First-principles data

## amorphous Si$_{3}$N$_{4}$ with 4.3 NH$_{2}$ and 4.3 NH per 100 Å² of surface, reaction Mo(CO)6 → MoC6O6(NH2)* (in which the surface's Si-N bond parts, with what it took from the surface in brackets) at a full inhibitor layer of butylamine (bound by BuNH2 → C4H11N*; 1.7 per nm²), 1.16 nm² cell, gas at 10 Pa
transition-state theory on r2SCAN+rVV10 results
remark: not checked against measurements; its edge-sharing tetrahedra may be unusually reactive; one patch of a glass that a learned potential made; the product can fall back, so it assumes a further step that takes 1 s; the slab has a lower form; with estimated vibrations
log10 of net reaction events per site per second at 150 °C, disregarding competing reactions: -8.6
log10 of net reaction events per site per second at 250 °C, disregarding competing reactions: -7.5
log10 of net reaction events per site per second at 350 °C, disregarding competing reactions: -7.6

## zinc(II) oxide (ZnO), zinc-site platinum (Pt$_{Zn}$)
r²SCAN results
net atomic charge of Pt from Bader analysis, defect charge state +3: 1.55 e
net atomic charge of Pt from Bader analysis, defect charge state 0: 0.72 e
net atomic charge of Pt from Bader analysis, defect charge state -1: 0.34 e

## interstitial C in a TiN(001)/m-ZrO$_{2}$(010)/TiN(001) stack with an excess of 5.5 O per nm², 1.3 Å from the electrode's outer plane at interface 1, 9.2×10¹³ per cm²
r²SCAN results
remark: one site in one model; another form of the defect shifts it differently; only its sign was checked against measurements
ΔΦ$_{e}$, positive for increasing effective work function: -0.24 eV

## silicon (Si), chromium-boron pair (Cr$_{i}$–B$_{Si}$), charge 0, spin 5/2, about C3v symmetry, nucleus: Cr with 1 B at 2.25 Å and 9 Si at 2.47 to 2.79 Å, part of the defect and with the most spin
PBEsol on HSE06 geometries results
remark: not checked against measurements
chromium-53 nuclear quadrupole coupling constant (NQCC): 5.22 MHz

## amorphous In-Ga-Zn-O (In:Ga:Zn = 3:2:1), nearest metal to an H on metal at interstitial H (charge -1)
LAK ΔSCF on r2SCAN geometries results
remark: not checked against measurements; a learned potential made the glass; some sites aren't minima in HSE06; most sites probably have a lower form
In 3d ΔBE spread (1σ over the 4 selected sites that are In): 0.25 eV

## the reaction CH3C(C)CHCCH3* → CH3C(C)CHCCH2* + H* on Ru(0001)
r2SCAN+rVV10//rev-vdW-DF2 results
remark: not checked against measurements
reaction energy relative to isolated adsorbed species, without coadsorbate interactions: -0.30 eV

## monoclinic hafnia, oxygen divacancy (V$_{O}$–V$_{O}$), charge +1, spin 1/2, on the O site with 4 Hf at a mean 2.20 Å and the O site with 3 Hf at a mean 2.08 Å, about C1 symmetry, nucleus: Hf with 5 O at 2.02 to 2.16 Å, 4.06 Å from the atom with the most spin
HSE results
remark: hardly checked against measurements for such a metal; the orbital term is left out, and may be large; the isotropic part lacks core polarization
isotropic component of the ¹⁷⁷Hf hyperfine tensor: 43.4 MHz
¹⁷⁷Hf dipolar HFC A$_{dip}$ (A∥ = A$_{iso}$ + 2A_dip): 6.99 MHz

## amorphous SiO2 with 4.1 OH per nm², reaction C4H11O2Si* + H* → C4H10 + H2O2Si* at a full inhibitor layer of butyltrihydroxysilane (bound by Si(nBu)(OH)3 + H* → SiC4H11O2* + H2O; 2.8 per nm²), 1.45 nm² cell
r2SCAN+rVV10 results
remark: one patch of a glass that a learned potential made; the slab has a lower form
net Bader charge of the reacting O atom at the TS: -1.57 e
net Bader charge of the reacting H atom at the TS: 0.43 e
net Bader charge of the reacting Si atom at the TS: 3.28 e
net Bader charge of the reacting C atom at the TS: -0.68 e

## the gas-phase reaction Ir(EtCp)(cod) → IrH(cod) + cyclo[C(CHCH3)CHCHCHCH], cod: 1,5-cyclooctadiene
rev-vdW-DF2//PBE0-D3(BJ) results
remark: the same calculation in ωB97M-V missed its lab check on main-group barriers; the saddle lies below the separated products
enthalpy of activation at 298 K for a single step: 280.8 kJ mol⁻¹

## clean Co(0001), tricarbonyl(trimethylenemethane)ruthenium adsorbed on a full inhibitor layer of 3-hexyne (bound by hexyne → C6H9* + ½ H2; 3.4 per nm²), less one molecule per cell,, 1.47 nm² cell
rev-vdW-DF2//r2SCAN+rVV10 results
remark: not checked against measurements; the reference layer relaxed to a lower form
molecular adsorption energy (negative if bound): -0.74 eV

## cobalt aluminide (CoAl) [Pm$\bar{3}$m, cubic], unsupported Ø 1.27 nm nanowire with [100] axial orientation, made, 32 atoms per repeat, as Al16Co16
r2SCAN on rescaled PBEsol geometries results
remark: this method missed its lab check on elements' work functions
electron work function: 4.17 eV

## gaseous Si(SiCl3)Cl2, name: dichloro(trichlorosilyl)silicon
ωB97M-V without VV10//ωB97X-D3(BJ) results
permanent electric dipole moment: 0.71 D

## InGaZnO$_{4}$ with an amorphous structure, O atom (bonded to 1 Ga and 2 Zn; to 2 Ga and 1 Zn without the defect; 3.43 Å from the defect) at interstitial H (charge -1; as a hydroxyl; nearest metals Ga at 2.5 Å, In at 2.7 Å, In at 2.9 Å, In at 2.9 Å and Zn at 3.0 Å)
r²SCAN results
remark: such values missed their lab check; a learned potential made the glass; it may ionize in a larger cell; metals trap two of the electrons, and in HSE06 such forms are almost never as stable as charge +1; includes a lasting rearrangement of the glass
nuclear quadrupole coupling constant C_Q of ¹⁷O: 5.59 MHz
quadrupolar asymmetry parameter η$_{Q}$: 0.46

## Ga$_{5}$Ta$_{6}$ [P6$_{3}$/mmc, hexagonal], r2SCAN structure
LAK results
resistivity–mean free path product for transport along a, constant-λ approximation: 23.3 ×10⁻¹⁶ Ω m²
(ρ₀λ)_c, constant mean free path: 18.3 ×10⁻¹⁶ Ω m²
ρλ product (constant mean free path, from the direction-averaged conductivity): 21.4 ×10⁻¹⁶ Ω m²

## amorphous In-Ga-Zn oxide (In:Ga:Zn = 10:1:1), O atom (bonded to 4 In; 3.60 Å from the defect) at interstitial H (charge +1; as a hydroxyl; nearest metals In at 2.5 Å, In at 2.6 Å, In at 2.6 Å, In at 2.9 Å and In at 3.1 Å)
r²SCAN results
remark: such values missed their lab check; a learned potential made the glass
nuclear quadrupole coupling constant C_Q of ¹⁷O: -2.82 MHz
quadrupolar asymmetry parameter η$_{Q}$: 0.73

## amorphous In-Ga oxide (In:Ga = 3:1), In atom (with a share of the trapped electrons; neighbours O at 2.10, 2.14 and 2.19 Å; nearest metal Ga at 2.64 Å; 2.02 Å from the defect) at an O vacancy (charge 0; the missing O was bonded to 1 In and 2 Ga; nearest metals Ga at 2.0 Å, In at 2.0 Å, Ga at 2.7 Å, Ga at 3.2 Å and In at 3.5 Å)
r²SCAN results
remark: a learned potential made the glass
change in atomic-sphere s occupancy Δn$_{s}$ (same atom, with the defect minus without): 0.18

## WF$_{6}$ + AlI$_{3}$ → WF$_{5}$I + AlFI$_{2}$ (gas-phase ligand exchange)
transition-state theory with Eckart tunneling on r2SCAN-D4//ωB97X-D3(BJ) (ωB97X-V for some structures) results
remark: not checked against measurements; part of the path wasn't followed, so the barrier may be higher
log10 k at 100 °C (high-pressure limit, k in cm³ molecule⁻¹ s⁻¹): -17.9
log10 k at 200 °C (high-pressure limit, k in cm³ molecule⁻¹ s⁻¹): -17.2
log10 k at 300 °C (high-pressure limit, k in cm³ molecule⁻¹ s⁻¹): -16.7
log10 k at 400 °C (high-pressure limit, k in cm³ molecule⁻¹ s⁻¹): -16.3

## tantalum mononitride (TaN) [P$\bar{6}$m2, hexagonal], WC-type structure, in biaxial tension in (10-10), equal strains in the plane, free along its normal
r²SCAN results
average biaxial true stress at 12% equibiaxial strain: 56.3 GPa
average biaxial true stress at 14% equibiaxial strain: 58.2 GPa
average biaxial true stress at 16% equibiaxial strain: 58.2 GPa
average biaxial true stress at 17% equibiaxial strain: 58.0 GPa
average biaxial true stress at 18% equibiaxial strain: 52.9 GPa

## gallium(III) phosphide (GaP), phosphorus vacancy (V$_{P}$), charge 0, spin 1/2, about Cs symmetry, nucleus: Ga with 4 P at 2.36 to 2.37 Å, 3.92 Å from the atom with the most spin, mean of 2 alike
DD-PBE0 on HSE06 geometries results
remark: this charge is never the stable one; the isotropic part lacks core polarization
A$_{iso}$(⁶⁹Ga): 60.7 MHz
axial hyperfine coupling constant b of ⁶⁹Ga (with A∥ = a + 2b): 3.48 MHz

## P21/c monoclinic phase of Hf$_{0.5}$Zr$_{0.5}$O$_{2}$ with Sc dopants on 6.25% of cation sites and Ta co-dopants on 6.25%, stress-free, one quasi-random Hf14Zr14Sc2Ta2O64 cell
r²SCAN results
remark: not checked against measurements
smallest pseudocubic lattice constant: 5.121 Å
pseudocubic lattice parameter b$_{pc}$, with a$_{pc}$ ≤ b$_{pc}$ ≤ c$_{pc}$: 5.189 Å
length of the longest pseudocubic cell edge: 5.300 Å

## amorphous In-Ga-Zn-O (In:Ga:Zn = 2:1:2), Zn atom (bonded to 5 O; 2.79 Å from the defect) at an O vacancy holding one H (charge -1; as H on metal; the missing O was bonded to 2 Ga and 1 Zn; nearest metals Zn at 1.7 Å, Ga at 1.8 Å, Ga at 2.6 Å, Zn at 2.9 Å and In at 3.2 Å)
r²SCAN results
remark: such values missed their lab check; a learned potential made the glass; it may ionize in a larger cell; metals trap two of the electrons, and in HSE06 such forms are almost never as stable as charge +1; includes a lasting rearrangement of the glass
⁶⁷Zn NQCC (C_Q): 7.4 MHz
quadrupolar asymmetry parameter η$_{Q}$: 0.40

## Ag$_{2}$Na [Fd$\bar{3}$m, cubic], r2SCAN structure
r2SCAN with spin–orbit coupling results
Sharvin conductance per unit area through the (001) plane: 0.554 ×10¹⁵ S/m²
Sharvin conductance per unit area through the (110) plane: 0.545 ×10¹⁵ S/m²
Sharvin conductance per unit area through the (111) plane: 0.529 ×10¹⁵ S/m²

## Ge(100)-(2×1), with one OH and one H on each dimer, and every OH on the same side of the row, etch step (*Ge)2(*GeH)Ge(OH) + HCl(g) → (*Ge)2(*GeH)GeCl + H2O(g) (HCl replacing OH), at the Ge that starts bonded to O at 1.80, Ge at 2.44, Ge at 2.45 and Ge at 2.52 Å, whose 1.80 Å bond breaks, 1.28 nm² cell
HSE06-D3(BJ)//r2SCAN+rVV10 with a CCSD(T) cluster correction results
remark: r2SCAN+rVV10 missed its lab check on barriers; a higher saddle may lie on the way; the saddle covers only a later part of the step
reaction barrier relative to the initial structure of the pathway: 0.11 eV
transition-state energy minus the sum of the isolated reactant energies: -0.35 eV
overall energy barrier (largest increase from any state to a subsequent one, including desorption): 0.55 eV

## aqueous equilibrium [WO2F(OH)2(H2O)]⁻ ⇌ [WO3F(OH)]²⁻ + H2O + H⁺
ωB97M-V/SMD//B3LYP-D4 with 12 explicit outer waters plus a DLPNO-CCSD(T) correction found without them results
remark: the same calculation in ωB97M-V/SMD missed its lab check; the method's mean absolute error on like measurements is 1.9 log units
negative base-10 logarithm of the acid dissociation constant at 25 °C: 9.4

## Mo(110)-(2×1)-O (θ = 1/2, 3-fold hollow sites), Si atom (in Cl2HSi; bonded to H and 2 Cl, and to O of the surface) of reacted SiHCl3 (split into Cl2HSi (on O) and Cl (on Mo)), coverage 0.89 per nm²
r2SCAN+rVV10 results
remark: other products may be lower
bonded Si–H distance: 1.46 Å
smallest bonded Si–Cl distance: 2.03 Å
largest bonded Si–Cl distance: 2.04 Å
d(Si–O_surf): 1.65 Å
height relative to the topmost heavy atom of the surface before adsorption: 1.9 Å

## reaction Ti(CH3CH(CH3)O)3(NH3)* → Ti(CH3CH(CH3)O)3(NH2)* + H* on N/Ti-terminated TiN(100)
r2SCAN+rVV10//rev-vdW-DF2 results
remark: the same calculation in rev-vdW-DF2 missed its lab check
activation energy from the adsorbed reactant: 0.57 eV

## freestanding (110) film of cubic-phase CeO$_{2}$ (fluorite, space group Fm-3m) with a thickness of 8 cation layers, with 2 × (O replaced by 2 F) on each face per 42 Å² cell
r2SCAN+rVV10 results
remark: not checked against measurements; the k-mesh can miss a band edge
energy from the valence band maximum to the vacuum level (average of both surfaces): 9.35 eV
EA (average of both surfaces): 7.25 eV
calculated energy gap (counting any surface states): 2.10 eV

## SiCl$_{3}$I(a) → SiCl$_{3}$(a) + I(a) on the Si-terminated (110) face of Mo$_{3}$Si
harmonic transition-state theory on r2SCAN+rVV10//rev-vdW-DF2 results
remark: the same calculation in rev-vdW-DF2 missed its lab check on barriers; DFT didn't follow the whole path
log₁₀(k_−1/s⁻¹), reverse step, per site with θ = 1 for each reacting adsorbate, T = 300 °C: -0.9
log10 of the reactive uptake coefficient per gas-surface collision at T = 300 °C: -0.2

## Si–H bond oxidation in Si(OH)$_{2}$F-H by aqueous H$_{2}$O$_{2}$, 3 further explicit waters, etchant at 1 mol/L, multistep oxidation
ωB97M-V/C-PCM//B3LYP-D4 results
remark: this method missed its lab check
ΔG(separated reactants → reactant complex) at 25 °C: 15.9 kJ mol⁻¹
ΔG$_{TS1}$ vs. isolated reactants (Si–O bond making plus 2 H transfers, T = 25 °C): 73.3 kJ mol⁻¹
Gibbs energy of the addition intermediate at 25 °C measured from the isolated reactants: 56.1 kJ mol⁻¹
Gibbs energy of the second transition state relative to the separated reactants (H-O forms, Si-H breaks, O-O breaks and 2 H transfers, 25 °C): 105.9 kJ/mol
Gibbs free energy of the product complex relative to the separated reactants at 25 °C: -436.5 kJ mol⁻¹

## clean Ir(111), Ru atom (in O3Ru; bonded to 3 O, and to Ir of the surface) of reacted RuO4 (split into O3Ru (on Ir) and O (on Ir)), coverage 0.98 per nm²
r2SCAN+rVV10 results
remark: other products may be lower
smallest bonded Ru–O distance: 1.67 Å
largest bonded Ru–O distance: 1.82 Å
d(Ru–Ir_surf): 2.57 Å
height relative to the topmost heavy atom of the surface before adsorption: 2.4 Å

## amorphous In-Ga-Zn-O (In:Ga:Zn = 1:3:2), Zn atom (neighbours O at 2.00, 2.05, 2.06, 2.10 and 2.12 Å; nearest metal Ga at 2.96 Å), defect-free, quenched sample 4
LAK ΔSCF on r2SCAN geometries results
remark: not checked against measurements; a learned potential made the glass
ΔBE(Zn 2p) relative to the Zn mean in the defect-free film: -0.22 eV

## rutile-phase TiO$_{2}$ containing 2 Al in place of Ti and 1 vacant O site per 8 formula units, lowest arrangement found, (101) film clamped to the lattice of SnO2, space group P1, the ideal rutile cell's axes
GGA-PBEsol results
remark: the same calculation in PBEsol on the r2SCAN+rVV10 structure missed its lab check
ε$_{∞}$ along a: 4.96
bb component of the electronic dielectric tensor: 5.02
optical dielectric constant along the c axis: 6.18